Simulation summary

r2SCAN+rVV10 predicts that a free-standing (111) film of 6 cation layers cut from monoclinic (P21/c) ZrO2 (bare, doped with 1 Al for Zr and 1 interstitial H per 49 Å² cell, dopants in the second cation layer) (remark: not checked against measurements) has a solution energy (corundum and H$_2$O consumed, monoclinic ZrO$_2$ formed) of 0.700 eV per Al and a doping-induced change in the vacuum level difference (dopant-side surface minus opposite surface) of 0.24 eV. r2SCAN on r2SCAN+rVV10 geometries gives an M-phase (P21/c) HfO$_2$ (-111) film with 6 layers of metal ions and vacuum on both sides (2 H$_2$O adsorbed per face, 2 Al for Hf and 1 O vacancy per 44 Å² cell, dopants in the middle layers) (remark: not checked against measurements) a solution energy E$_{sol}$ with respect to α-alumina and monoclinic HfO$_2$ of 1.493 eV per Al.